HSE06 on r²SCAN+rVV10 geometries run on monolayer GaSe-type AlS on a polar monolayer of CuInP2S6, √3×√3 on 1×1 cells, rotated by 30°, the polar layer strained to fit, as the polar layer's dipole switches from away from GaSe-type AlS to toward it (remark: not checked against measurements) finished: change in the valence band offset (GaSe-type AlS's edge minus the polar layer's) = -0.531 eV, change in the conduction band offset (GaSe-type AlS's edge minus the polar layer's) = -0.677 eV, change in the mean electrostatic potential at GaSe-type AlS's atoms relative to the polar layer's = 0.582 V
rev-vdW-DF2 with spin-orbit coupling run on monolayer H-MoTe2 on a polar monolayer of α-In2Se3-type Ga2S3, 1×1 on 1×1 cells, the polar layer strained to fit, as the polar layer's dipole switches from away from H-MoTe2 to toward it (remark: not checked against measurements) finished: change in the valence band offset (H-MoTe2's edge minus the polar layer's) = -1.218 eV, change in the conduction band offset (H-MoTe2's edge minus the polar layer's) = -1.110 eV, change in the mean electrostatic potential at H-MoTe2's atoms relative to the polar layer's = 1.197 V
rev-vdW-DF2 with spin-orbit coupling run on heterobilayer with HfS2 on top of polar CuInP2S6, √3×√3 on 1×1 cells, rotated by 30°, the polar layer strained to fit, as the polar layer's dipole switches from away from HfS2 to toward it (remark: not checked against measurements) finished: valence-band offset shift Δ[Ev(HfS2) − Ev(polar layer)] = -0.441 eV, shift of the HfS2 conduction band minimum relative to that of the polar layer = -0.501 eV, mean electrostatic potential shift Δφ at the atoms of HfS2 minus that at the atoms of the polar layer = 0.490 V
rev-vdW-DF2 with spin-orbit coupling run on vertical heterostructure of one PtSe2 monolayer on one polar α-In2Se3-type Ga2S3 monolayer, 1×1-on-1×1 interface, polar layer strained to the common lattice, its dipole toward PtSe2 relative to its dipole pointing away (remark: not checked against measurements) finished: valence-band offset shift Δ[Ev(PtSe2) − Ev(polar layer)] = -1.175 eV, mean electrostatic potential shift Δφ at the atoms of PtSe2 minus that at the atoms of the polar layer = 1.070 V
rev-vdW-DF2 with spin-orbit coupling run on monolayer MoS2 on a polar monolayer of CuInP2Se6, 2×2 on 1×1 cells, the polar layer strained to fit, as the polar layer's dipole switches from away from MoS2 to toward it (remark: not checked against measurements) finished: valence-band offset shift Δ[Ev(MoS2) − Ev(polar layer)] = -0.292 eV, shift of the MoS2 conduction band minimum relative to that of the polar layer = -0.325 eV, mean electrostatic potential shift Δφ at the atoms of MoS2 minus that at the atoms of the polar layer = 0.310 V
rev-vdW-DF2 with spin-orbit coupling run on monolayer BN on a polar monolayer of α-In2Se3-type Al2Se3, √7×√7 on √3×√3 cells, rotated by 11°, the polar layer strained to fit, as the polar layer's dipole switches from away from BN to toward it (remark: not checked against measurements) finished: valence-band offset shift Δ[Ev(BN) − Ev(polar layer)] = -1.674 eV, mean electrostatic potential shift Δφ at the atoms of BN minus that at the atoms of the polar layer = 1.659 V